Computed values

compound & symmetry & system & theory & remark & result \\
\hline
ordered Al0.75Ga0.25O & #5 & (001)-plane biaxial strain: +1% & DFT-LDA & doubtful & electron effective mass m* 0.93 m_0 \\
Fe3Cu & #25 & - & r2SCAN+rVV10 & - & cell volume per atom 11.8 Å³/atom \\